Calculated properties

LaAl₂B [P6₂22], ε_[112̄0] = -2%, uniaxial by PBEsol => density of states within about 0.4 eV of the Fermi energy 0.481 states/eV per atom
NiSnN2 [P3m1] by PET-OMat-S (machine-learned potential) => ΔH_f 0.4 eV atom⁻¹
Ag2CuSn [P21/m] by LDA (remark: doubtful: the k-mesh, or the interpolation on it, may be too coarse) => density of states within about 0.2 eV of the Fermi energy 0.260 states/eV per atom
In2PSb [R3m] by PBE => crystallographic density D_x 5.071 g/cm^3, mean nearest-neighbor separation 2.659 Å, a-axis length 4.449 Å, c-axis length 21.91 Å, average distance from the Sb site to its 4 nearest neighbors 2.813 Å